DFT results

At the r²SCAN+rVV10 and PBEsol+U level, technetium tribromide (TcBr3) (#59) shows a highest polar LO phonon frequency of 274 cm-1. According to DFT (r2SCAN), Sr3(BO3)As (#194) has a highest polar LO phonon frequency of 1291 cm-1. At the r²SCAN and r²SCAN+rVV10 level, beta-silver cadmium iodide (#121) shows a highest polar LO phonon frequency of 153 cm-1. According to DFT (r2SCAN), Cs2Al2Si3O10 (#43) has a highest polar LO phonon frequency of 1128 cm-1. According to DFT (r2SCAN), the strontium yttrium aluminum oxide Sr6Y2Al4O15 (#5) has a highest polar LO phonon frequency of 928 cm-1. At the r²SCAN and r²SCAN+rVV10 level, the cesium terbium cadmium selenide CsTbCdSe3 (#63) shows a highest polar LO phonon frequency of 220 cm-1. According to r²SCAN+U+rVV10 and HSE06, jokokuite (MnSO4·5H2O) has a highest polar LO phonon frequency of 3713 cm-1. At the r²SCAN and r²SCAN+rVV10 level, the barium aluminum selenide BaAl4Se7 (#7) shows a highest polar LO phonon frequency of 440 cm-1. According to DFT (r2SCAN), In2BP3O12 (P63/m) has a highest polar LO phonon frequency of 1447 cm-1. According to r²SCAN+U and HSE06, SrMo2(PO4)3 (#2) has a highest polar LO phonon frequency of 1245 cm-1. According to DFT (r2SCAN), melilite-type Nd2Be2SiO7 has a highest polar LO phonon frequency of 1075 cm-1. According to r²SCAN and r²SCAN+rVV10, samarium oxybromide (SmOBr) (#129) has a highest polar LO phonon frequency of 573 cm-1. According to r²SCAN+U and HSE06, MnFe(PO4)2 (#26) has a highest polar LO phonon frequency of 1227 cm-1. According to r²SCAN+U and HSE06, ZnNiTiO4 (Imma) has a highest polar LO phonon frequency of 756 cm-1. At the r²SCAN and r²SCAN+rVV10 level, CsHgBr3 (P3121) shows a highest polar LO phonon frequency of 219 cm-1. At the r²SCAN+U and PBEsol+U level, the tungsten molybdenum oxide WMo2O6 (#136) shows a highest polar LO phonon frequency of 753 cm-1. At the DFT (r2SCAN) level, KAsF6 (R-3) shows a highest polar LO phonon frequency of 734 cm-1. According to r²SCAN and r²SCAN+rVV10, silver metaborate (AgBO2) (#15) has a highest polar LO phonon frequency of 1157 cm-1. At the r²SCAN and HSE06 level, the thallium copper oxide TlCu2O2 (#74) shows a highest polar LO phonon frequency of 665 cm-1. At the DFT (r2SCAN) level, Zn3Al2SeS5 (#146) shows a highest polar LO phonon frequency of 477 cm-1. At the PBEsol+U level, kagome-staircase nickel orthovanadate shows a highest polar LO phonon frequency of 922 cm-1. At the DFT (r2SCAN) level, Cu2ZnSiSe4 (I-42m) shows a highest polar LO phonon frequency of 417 cm-1. At the r²SCAN and r²SCAN+rVV10 level, the barium magnesium antimonide Ba2MgSb2 (#36) shows a highest polar LO phonon frequency of 249 cm-1. According to DFT (r2SCAN), the dysprosium phosphide DyP5 (#11) has a highest polar LO phonon frequency of 485 cm-1.